r²SCAN run on Cs6Rb2Au2O (space group No. 12) finished: formation energy = -0.42 eV/atom
r²SCAN run on LaNiSn (space group No. 189) finished: plasma frequency = 1.98 eV, rms Fermi velocity = 3.73 ×10⁵ m/s, resistivity times mean free path = 47.4 ×10⁻¹⁶ Ω m², lowest plasma frequency = 1.52 eV, highest plasma frequency = 2.67 eV, resistivity times mean free path along best axis = 25.0 ×10⁻¹⁶ Ω m²
r²SCAN run on Mg6Pd2Au (space group No. 164) finished: colour CIELAB (L*) = 88, colour CIELAB (a*) = 1, colour CIELAB (b*) = 4, colour CIELAB (C*) = 4
r²SCAN run on IrWO6 (space group No. 14) finished: plasma frequency = 2.37 eV, rms Fermi velocity = 4.33 ×10⁵ m/s, resistivity times mean free path = 40.4 ×10⁻¹⁶ Ω m², lowest plasma frequency = 0.14 eV, highest plasma frequency = 2.95 eV, resistivity times mean free path along best axis = 26.3 ×10⁻¹⁶ Ω m²
r²SCAN run on Na2LiAu3 (space group No. 194) finished: states at Fermi level with spin-orbit coupling = 0.26 per eV per atom
r²SCAN run on URh6Pb (space group No. 123) finished: states at Fermi level with spin-orbit coupling = 0.83 per eV per atom
r2SCAN+U run on HfVF6 (space group No. 12) finished: electrons per atom (filled shells, Hf 5d) = 1.4, band centre from the valence band top (filled shells, Hf 5d) = -7.46 eV, electrons per atom (filled shells, V 3d) = 3.4, band centre from the valence band top (filled shells, V 3d) = -0.67 eV, electrons per atom (filled shells, F 2p) = 5.6, band centre from the valence band top (filled shells, F 2p) = -6.53 eV
r²SCAN run on La2Rh3Si (space group No. 166) finished: interband ε2 (0.5 eV) = 39, interband ε2 (0.75 eV) = 35, interband ε2 (1 eV) = 38, interband ε2 (1.25 eV) = 30, interband ε2 (1.5 eV) = 26, interband ε2 (2 eV) = 22